Calculated properties

Compound & Case & Theory & Remark & Result \\
\hline
the aqueous cleavage of the In-P bond of In(OH)2(H2O)-PH2 (a cluster model of InP) by HF & no further explicit waters, etchant at 1 mol/L, a path on which the metal first binds the new group & r2SCAN-D4/SMD//B3LYP-D4 & this method missed its lab check; the change with temperature is unreliable; the metal has fewer neighbors than in many solids, so may react far more easily than its film; the metal may hold too few waters; ωB97M-V's barriers on metals are below measured ones & log10 k (Eyring, per bond, k in s⁻¹, 80 °C, 1 M etchant) -1.0 \\
H$_3$O⁺-assisted hydrolytic Si–C bond rupture in aqueous medium (Si(OH)$_3$-CH$_2$SiH$_3$ cluster for SiC or SiCO) & 1 further explicit water, etchant at 1 mol/L, dissociative path & r2SCAN-D4/SMD//B3LYP-D4 & this method missed its lab check; the change with temperature is unreliable; with so few waters the separated reactants lie too high, so the etchant seems too reactive & log10 k (Eyring, per bond, k in s⁻¹, 80 °C, 1 M etchant) -9.1; log10 k (Eyring, per bond, k in s⁻¹, 160 °C, 1 M etchant) -6.5 \\
water-induced Ge–H bond rupture in Ge(SiH$_3$)$_2$(OH)–H, a cluster model for SiGe, in aqueous solution & pure water, 3 explicit water molecules added, direct reaction, no adduct formed & LC-ωPBE-D3(BJ)/SMD//B3LYP-D4 & this method missed its lab check; the change with temperature is unreliable; ωB97M-V's barriers for Ge and SiGe are far above those from measured etch rates & log10 of the Eyring rate constant per bond (s⁻¹) in pure water at 80 °C -13.1; log10 of the Eyring rate constant per bond (s⁻¹) in pure water at 160 °C -9.8 \\
Si–N bond cleavage by F⁻ in the silicon nitride cluster model Si(NH$_2$)$_2$F-NHSiH$_3$ in aqueous solution & no further explicit waters, etchant at 1 mol/L, associative path & PBE0-D3(BJ)/SMD//B3LYP-D4 & this method missed its lab check; the change with temperature is unreliable; with so few waters the separated reactants lie too high, so the etchant seems too reactive; ωB97M-V's Si-N barriers are far below those from measured etch rates & log10 k (Eyring, per bond, k in s⁻¹, 80 °C, 1 M etchant) -5.0 \\
neutral Si–N hydrolysis of Si(OH)$_3$-NHSiH$_3$ (Si3N4 cluster model) in water & 3 additional explicit water molecules, pure water, associative mechanism & LC-ωPBE-D3(BJ)/SMD//B3LYP-D4 & this method missed its lab check; the change with temperature is unreliable; ωB97M-V's Si-N barriers are far below those from measured etch rates & log10 of the Eyring rate constant per bond (s⁻¹) in pure water at 80 °C -1.6; log10 of the Eyring rate constant per bond (s⁻¹) in pure water at 160 °C -0.7 \\
the aqueous cleavage of the Si-C bond of Si(OH)3-CH(SiH3)2 (a cluster model of SiC or SiCO) by acid hydrolysis with H3O⁺ & 3 further explicit waters, etchant at 1 mol/L, dissociative path & r2SCAN-D4/SMD//B3LYP-D4 & this method missed its lab check; the change with temperature is unreliable; probably too high, as the hydronium must stay beside the bond & log10 k (Eyring, per bond, k in s⁻¹, 80 °C, 1 M etchant) -12.8; log10 k (Eyring, per bond, k in s⁻¹, 160 °C, 1 M etchant) -10.0 \\
aqueous-phase reaction of H2O with Ge(GeH$_3$)$_3$-GeH$_3$ (Ge cluster model) that breaks the Ge-Ge bond & pure water, 3 explicit water molecules added, direct reaction, no adduct formed & LC-ωPBE-D3(BJ)/SMD//B3LYP-D4 & this method missed its lab check; the change with temperature is unreliable; rough, as its top isn't a saddle; ωB97M-V's barriers for Ge and SiGe are far above those from measured etch rates & log10 of the Eyring rate constant per bond (s⁻¹) in pure water at 80 °C -17.8; log10 of the Eyring rate constant per bond (s⁻¹) in pure water at 160 °C -13.4 \\
the aqueous oxidation of the Ge-Ge bond of GeH2(GeH3)-GeH3 (a cluster model of germanium) by H2SO5 & 3 further explicit waters, etchant at 1 mol/L, its parts already together, one-step oxidation & ωB97M-V/C-PCM//B3LYP-D4 & this method missed its lab check; the change with temperature is unreliable; B3LYP-D4 and ωB97M-V disagree, so the saddle may be misplaced; probably too high, as this functional overestimates saddles with a long O-O bond; ωB97M-V's barriers for Ge and SiGe are far above those from measured etch rates & log10 of the Eyring rate constant per bond (s⁻¹) at 80 °C and 1 M preassociated etchant -12.8; log10 of the Eyring rate constant per bond (s⁻¹) at 130 °C and 1 M preassociated etchant -10.6 \\
cleavage of the Si–Si bond in the Si cluster model Si(SiH$_3$)$_2$(OH)-SiH$_3$ by HCl in water & direct reaction with 1 M pre-associated etchant without forming an adduct, 3 extra explicit solvent waters & ωB97M-V/C-PCM//B3LYP-D4 & this method missed its lab check; the change with temperature is unreliable & log10 of the Eyring rate constant per bond (s⁻¹) at 80 °C and 1 M preassociated etchant -8.1 \\
aqueous GeH(SiH$_3$)(OH)-SiH$_3$ + F⁻ reaction (Ge–Si cleavage, SiGe cluster model) & with 3 extra water molecules treated explicitly, 1 mol L⁻¹ etchant, direct pathway involving no adduct & r2SCAN-D4/SMD//B3LYP-D4 & this method missed its lab check; the change with temperature is unreliable; ωB97M-V's barriers for Ge and SiGe are far above those from measured etch rates & log10 k (Eyring, per bond, k in s⁻¹, 80 °C, 1 M etchant) -8.6 \\
wet-etch step in which aqueous F⁻ breaks the Si-C bond of the SiC or SiCO model cluster Si(OH)$_3$-CH(SiH$_3$)$_2$ & 3 added explicit waters, c(etchant) = 1 mol/L, along the associative path & ωB97M-V/C-PCM//B3LYP-D4 & this method missed its lab check; the change with temperature is unreliable & log10 k (Eyring, per bond, k in s⁻¹, 80 °C, 1 M etchant) -3.1 \\
H$_3$PO$_4$-assisted hydrolysis of the Si–N bond in the silicon nitride cluster model Si(NHSiH$_3$)$_3$-NH$_2$ in aqueous solution & 3 added explicit waters, c(etchant) = 1 mol/L, along the associative path & LC-ωPBE-D3(BJ)/SMD//B3LYP-D4 & this method missed its lab check; the change with temperature is unreliable; ωB97M-V's Si-N barriers are far below those from measured etch rates & log10 k (Eyring, per bond, k in s⁻¹, 80 °C, 1 M etchant) 3.9; log10 k (Eyring, per bond, k in s⁻¹, 160 °C, 1 M etchant) 5.5 \\
aqueous cleavage of the Si-Cl bond of Si(OSiH3)3-Cl (a cluster model of SiO2 with leftover Cl) by water & pure water, 3 explicit water molecules added, direct reaction, no adduct formed & r2SCAN-D4/SMD//B3LYP-D4 & this method missed its lab check; the change with temperature is unreliable & log10 of the Eyring rate constant per bond (s⁻¹) in pure water at 80 °C 4.4; log10 of the Eyring rate constant per bond (s⁻¹) in pure water at 160 °C 4.4 \\
breaking of the Si-N bond in a cluster model of SiCN, Si(OH)$_3$-N(CH$_3$)$_2$, by HF with H$_3$O⁺ participation in the aqueous phase & 3 more waters included explicitly, 1 mol dm⁻³ etchant with its components already associated, proceeds associatively & ωB97M-V/C-PCM//B3LYP-D4 & this method missed its lab check; the change with temperature is unreliable; ωB97M-V's Si-N barriers are far below those from measured etch rates & log10 of the Eyring rate constant per bond (s⁻¹) at 80 °C and 1 M preassociated etchant 7.2 \\
the aqueous cleavage of the Si-O bond of Si(OH)2F-OSiH3 (a cluster model of SiO2) by OH⁻ & no further explicit waters, etchant at 1 mol/L, associative path & LC-ωPBE-D3(BJ)/SMD//B3LYP-D4 & this method missed its lab check; the change with temperature is unreliable; with so few waters the separated reactants lie too high, so the etchant seems too reactive & log10 k (Eyring, per bond, k in s⁻¹, 80 °C, 1 M etchant) 4.2 \\
aqueous Si(OSiH$_3$)$_2$(OCH$_3$)-OSiH$_3$ + F⁻ reaction (Si–O cleavage, SiO$_2$ cluster model) & 3 added explicit waters, c(etchant) = 1 mol/L, along the associative path & PBE0-D3(BJ)/SMD//B3LYP-D4 & this method missed its lab check; the change with temperature is unreliable & log10 k (Eyring, per bond, k in s⁻¹, 80 °C, 1 M etchant) -2.0 \\
aqueous cleavage of the Si-Ge bond of Si(OSiH3)3-GeH3 (a cluster model of SiGe under its native oxide) by F⁻ & 3 added explicit waters, c(etchant) = 1 mol/L, along the associative path & LC-ωPBE-D3(BJ)/SMD//B3LYP-D4 & this method missed its lab check; the change with temperature is unreliable; rough, as its top isn't a saddle; ωB97M-V's barriers for Ge and SiGe are far above those from measured etch rates & log10 k (Eyring, per bond, k in s⁻¹, 80 °C, 1 M etchant) 0.8 \\
aqueous cleavage of the Si-H bond of Si(SiH3)(NH2)(OH)-H (a cluster model of silicon with nitrogen) by OH⁻ & 3 added explicit waters, c(etchant) = 1 mol/L, along the associative path & LC-ωPBE-D3(BJ)/SMD//B3LYP-D4 & this method missed its lab check; the change with temperature is unreliable & log10 k (Eyring, per bond, k in s⁻¹, 80 °C, 1 M etchant) 4.3 \\
HBr attack on a TaO(OH)$_2$-OTaO(OH)$_2$ cluster representing Ta$_2$O$_5$ with Ta–O bond rupture in aqueous medium & with 3 extra waters treated explicitly, 1 mol L⁻¹ preassembled etchant, metal first coordinates the incoming group & ωB97M-V/C-PCM//B3LYP-D4 & this method missed its lab check; the change with temperature is unreliable; the metal has fewer neighbors than in many solids, so may react far more easily than its film; the metal may hold too few waters; ωB97M-V's barriers on metals are below measured ones; forms with a further bridge, which can be much lower, were left out & log10 of the Eyring rate constant per bond (s⁻¹) at 80 °C and 1 M preassociated etchant 0.5 \\
aqueous cleavage of the Si-O bond of Si(OSiH3)(OH)2-OSiH3 (a cluster model of SiO2) by water (helped by acetic acid) & 3 added explicit waters, c(etchant) = 1 mol/L, along the associative path & r2SCAN-D4/SMD//B3LYP-D4 & this method missed its lab check; the change with temperature is unreliable & log10 k (Eyring, per bond, k in s⁻¹, 80 °C, 1 M etchant) 0.5 \\
Si(NHSiH$_3$)$_2$F-NHSiH$_3$ + H$_2$SO$_4$ reaction in water (Si–N bond breaking, silicon nitride cluster model) & 3 more waters included explicitly, 1 mol dm⁻³ etchant with its components already associated, proceeds associatively & LC-ωPBE-D3(BJ)/SMD//B3LYP-D4 & this method missed its lab check; the change with temperature is unreliable; another path, with a much lower barrier, may be taken instead; ωB97M-V's Si-N barriers are far below those from measured etch rates & log10 of the Eyring rate constant per bond (s⁻¹) at 80 °C and 1 M preassociated etchant 7.8; log10 of the Eyring rate constant per bond (s⁻¹) at 160 °C and 1 M preassociated etchant 7.0 \\
NH$_3$-aided aqueous reaction of water with the Ta$_2$O$_5$ model cluster TaO(OH)$_2$-OTaO(OH)$_2$ that breaks the Ta–O bond & hydrolytic pathway, 1 M etchant, 3 added explicit waters & LC-ωPBE-D3(BJ)/SMD//B3LYP-D4 & this method missed its lab check; the change with temperature is unreliable; rough, as its top isn't a saddle; the metal has fewer neighbors than in many solids, so may react far more easily than its film; the metal may hold too few waters; ωB97M-V's barriers on metals are below measured ones; forms with a further bridge, which can be much lower, were left out & log10 k (Eyring, per bond, k in s⁻¹, 80 °C, 1 M etchant) 3.4 \\
the aqueous cleavage of the Si-Sn bond of Si(OH)3-SnH3 (a cluster model of SiGeSn) by water & 3 further explicit waters, in pure water, associative path & LC-ωPBE-D3(BJ)/SMD//B3LYP-D4 & this method missed its lab check; the change with temperature is unreliable & log10 of the Eyring rate constant per bond (s⁻¹) in pure water at 80 °C -0.8; log10 of the Eyring rate constant per bond (s⁻¹) in pure water at 160 °C 0.0 \\
Si–Si bond cleavage in the silicon cluster model SiH(SiH$_3$)$_2$-SiH$_3$ by aqueous HO$_2$⁻ with the O–O bond left intact & 3 added explicit waters, c(etchant) = 1 mol/L, along the associative path & r2SCAN-D4/SMD//B3LYP-D4 & this method missed its lab check; the change with temperature is unreliable & log10 k (Eyring, per bond, k in s⁻¹, 80 °C, 1 M etchant) 0.1 \\
HCl attack on an InCl$_2$(H$_2$O)-AsH$_2$ cluster representing InAs with In–As bond rupture in aqueous medium & with 3 extra waters treated explicitly, 1 mol L⁻¹ preassembled etchant, metal first coordinates the incoming group & r2SCAN-D4/SMD//B3LYP-D4 & this method missed its lab check; the change with temperature is unreliable; the metal has fewer neighbors than in many solids, so may react far more easily than its film; the metal may hold too few waters; ωB97M-V's barriers on metals are below measured ones & log10 of the Eyring rate constant per bond (s⁻¹) at 80 °C and 1 M preassociated etchant 6.0 \\
HF-assisted hydrolysis of the Si–N bond in the silicon nitride cluster model Si(NH$_2$)$_3$-N(SiH$_3$)$_2$ in aqueous solution & 3 added explicit waters, c(etchant) = 1 mol/L, along the associative path & LC-ωPBE-D3(BJ)/SMD//B3LYP-D4 & this method missed its lab check; the change with temperature is unreliable; probably overstates the barrier, as another protonated group would leave first; ωB97M-V's Si-N barriers are far below those from measured etch rates & log10 k (Eyring, per bond, k in s⁻¹, 80 °C, 1 M etchant) -0.3 \\
reaction in which the OH⁻ anion in water splits the Si–N bond of SiH-NH at one vertex of a Si$_4$(NH)$_6$ cage mimicking silicon nitride (all other vertices bearing H) & 3 added explicit waters, c(etchant) = 1 mol/L, along the associative path & LC-ωPBE-D3(BJ)/SMD//B3LYP-D4 & this method missed its lab check; the change with temperature is unreliable; ωB97M-V's Si-N barriers are far below those from measured etch rates & log10 k (Eyring, per bond, k in s⁻¹, 80 °C, 1 M etchant) 3.9 \\
breaking of the Si-O bond in a cluster model of SiO$_2$, Si(OSiH$_3$)$_2$(OCH$_3$)-OSiH$_3$, by HF with H$_3$O⁺ participation in the aqueous phase & 3 more waters included explicitly, 1 mol dm⁻³ etchant with its components already associated, proceeds associatively & ωB97M-V/C-PCM//B3LYP-D4 & this method missed its lab check; the change with temperature is unreliable & log10 of the Eyring rate constant per bond (s⁻¹) at 80 °C and 1 M preassociated etchant 2.1 \\
aqueous Si(OSiH$_3$)F$_2$-OSiH$_3$ + F⁻ reaction (Si–O cleavage, SiO$_2$ cluster model) & 3 added explicit waters, c(etchant) = 1 mol/L, along the associative path & LC-ωPBE-D3(BJ)/SMD//B3LYP-D4 & this method missed its lab check; the change with temperature is unreliable & log10 k (Eyring, per bond, k in s⁻¹, 80 °C, 1 M etchant) 3.0 \\
the aqueous cleavage of the Si-N bond of Si(NHSiH3)(NH2)2-NHSiH3 (a cluster model of silicon nitride) by HF2⁻ & 3 further explicit waters, etchant at 1 mol/L, associative path & ωB97M-V/C-PCM//B3LYP-D4 & this method missed its lab check; the change with temperature is unreliable; probably overstates the barrier, as another protonated group would leave first; ωB97M-V's Si-N barriers are far below those from measured etch rates & log10 k (Eyring, per bond, k in s⁻¹, 80 °C, 1 M etchant) 3.5 \\
aq. HO$_2$⁻ oxidation of Ge(SiH$_3$)(OH)$_2$-SiH$_3$ (Ge-Si bond, cluster model for SiGe) & 1 M etchant, +6 explicit H2O, multi-step oxidation & LC-ωPBE-D3(BJ)/SMD//B3LYP-D4 & this method missed its lab check; the change with temperature is unreliable; ωB97M-V's barriers for Ge and SiGe are far above those from measured etch rates & log10 k (Eyring, per bond, k in s⁻¹, 80 °C, 1 M etchant) 5.3 \\
the aqueous cleavage of the Ge-O bond of Ge(OH)3-OGeH3 (a cluster model of GeO2) by F⁻ & 3 further explicit waters, etchant at 1 mol/L, associative path & ωB97M-V/C-PCM//B3LYP-D4 & this method missed its lab check; the change with temperature is unreliable & log10 k (Eyring, per bond, k in s⁻¹, 80 °C, 1 M etchant) 1.7 \\